Compound, Space group, System, Theory, Remark, Result
(001)-oriented ordered Ga₀.₂Al₀.₈ surface, "C2/m, monoclinic", 6.1 Å thick film, DFT-PBEsol, -, mean distance to the closest neighbouring atom 2.789 Å; geometric slab thickness excluding atomic radii 4.747 Å; shortest interatomic distance 2.788 Å
(110)-oriented ordered Zr₀.₅Ti₀.₅O₂ surface, "C2/m, monoclinic", 3.7 Å thick film, DFT (r2SCAN), -, mean distance to the closest neighbouring atom 1.857 Å; geometric slab thickness excluding atomic radii 3.156 Å; shortest interatomic distance 1.775 Å
HfSiO4, I41/amd, "(110) surface, 7.0 Å film", DFT-PBE, -, mean distance to the closest neighbouring atom 1.731 Å; geometric slab thickness excluding atomic radii 6.572 Å; shortest interatomic distance 1.637 Å
(100)-oriented ordered In₀.₄Al₀.₆P surface, "Imm2, orthorhombic", 8.0 Å thick film, DFT-PBEsol, -, mean distance to the closest neighbouring atom 2.376 Å; geometric slab thickness excluding atomic radii 6.617 Å; shortest interatomic distance 2.324 Å
AgSbBr₄, "P2/m, monoclinic", "2D slab, 2 monolayers", PBE+D3(BJ), -, mean distance to the closest neighbouring atom 2.808 Å; thickness between the outermost atoms 9.753 Å; mean layer spacing 6.257 Å
nickeline (nickel arsenide), "P6₃/mmc, hexagonal", "(112̄0) face, 5.4 Å thick film", DFT-PBEsol, -, mean distance to the closest neighbouring atom 2.327 Å; geometric slab thickness excluding atomic radii 3.647 Å; shortest interatomic distance 2.291 Å
BaHfS3, P3m1, "(11-20) surface, 4.4 Å film", DFT-PBEsol, -, mean distance to the closest neighbouring atom 2.478 Å; geometric slab thickness excluding atomic radii 4.885 Å; shortest interatomic distance 2.288 Å
(010)-oriented NiFe₃ surface, "Cmmm, orthorhombic", 5.8 Å thick film, DFT-PBEsol, -, mean distance to the closest neighbouring atom 2.413 Å; geometric slab thickness excluding atomic radii 3.957 Å; shortest interatomic distance 2.364 Å
(100)-oriented RuMoGe₂ surface, "P2₁, monoclinic", 14.7 Å thick film, DFT-PBEsol, -, mean distance to the closest neighbouring atom 2.466 Å; geometric slab thickness excluding atomic radii 13.79 Å; shortest interatomic distance 2.382 Å
(101̄0)-oriented Zn₃CdMg₂O₆ surface, "P31m, trigonal", 9.9 Å thick film, DFT-PBEsol, -, mean distance to the closest neighbouring atom 1.942 Å; geometric slab thickness excluding atomic radii 8.667 Å; shortest interatomic distance 1.866 Å
(112̄0)-oriented ordered LiTa₀.₅Nb₀.₅O₃ surface, "R3̄, rhombohedral", 5.2 Å thick film, DFT-PBE, "doubtful: the cells may differ in a second way, such as a distortion that only some of them made, so their differences needn't come from the stated change", mean distance to the closest neighbouring atom 1.883 Å
(010)-oriented NbTaHfC₃ surface, "Imm2, orthorhombic", 9.0 Å thick film, DFT (r2SCAN), -, mean distance to the closest neighbouring atom 2.168 Å; geometric slab thickness excluding atomic radii 6.822 Å; shortest interatomic distance 2.057 Å
MoGe, P213, "(001) surface, 7.4 Å film", DFT-PBEsol, -, mean distance to the closest neighbouring atom 2.509 Å; geometric slab thickness excluding atomic radii 6.109 Å; shortest interatomic distance 2.469 Å
(110)-oriented NiCoSi₂ surface, "Pmm2, orthorhombic", 6.6 Å thick film, DFT-PBE, -, mean distance to the closest neighbouring atom 2.312 Å; geometric slab thickness excluding atomic radii 4.439 Å; shortest interatomic distance 2.233 Å
(100)-oriented ordered Sn₀.₅Ge₀.₅O₂ surface, "Cmmm, orthorhombic", 13.1 Å thick film, DFT-PBE, -, mean distance to the closest neighbouring atom 1.929 Å; geometric slab thickness excluding atomic radii 12.71 Å; shortest interatomic distance 1.816 Å
(001)-oriented MnP-type nickel monosilicide surface, "Pnma, orthorhombic", 8.4 Å thick film, DFT-PBE, -, mean distance to the closest neighbouring atom 2.283 Å; geometric slab thickness excluding atomic radii 7.141 Å; shortest interatomic distance 2.259 Å